corundum-type Ti2O3 (space group R-3c) by DFT (PBE) (remark: doubtful: it includes the strain energy of another functional's geometry) -> heat of formation -2.89 eV/atom [experiment: formation enthalpy -1520.9 kJ/mol (β, 298 K)]
In7GaSe8 (space group Pm) by PBE+D3(BJ) -> heat of formation -0.48 eV/atom
SbGaSe2Te (space group Cm) by PET-OMAD-S (machine-learned potential) (remark: doubtful: it includes the strain energy of another functional's geometry) -> heat of formation -0.27 eV/atom
LaBi3Sc2Al2O12 (space group P-4) by DFT (PBEsol) -> heat of formation -2.58 eV/atom